First-principles data

| formula | space group | system | method | PBEsol energy relative to the lower-energy structure in its trial report [meV atom⁻¹] |
|---|---|---|---|---|
| Mg₂PbO₄ | No. 91 | compare: structure | PBEsol against the same structure relaxed again | 14 |